Q: What does HSE06 hybrid DFT give for 6R-PbI2?
A: The calculated bandgap is 2.92 eV.
When PbI2 (P-3m1) is measured, the band gap is 2.4 eV.

Task: estimate the r2SCAN meta-GGA result for a (010)-oriented surface of orthorhombic NiCu2 (Immm) (7.0-Å-thick slab).
Answer: mean nearest-neighbour (NN) spacing 2.450 Å, distance between the top and bottom atomic planes of the slab 5.241 Å and minimum interatomic distance 2.450 Å

Task: estimate the DFT-LDA result for a neutral missing Al atom (8-fold site) in orthorhombic IrCu2Al3 (Cmmm) (24 atoms per supercell).
Answer: average DOS within approximately ±0.4 eV of the Fermi level 0.245 states/eV per atom

Q: What does SCAN give for a (010)-oriented surface of orthorhombic Ga4AlP5 (Imm2) (9.7-Å-thick slab)?
A: The electron affinity (EA) is 4.47 eV.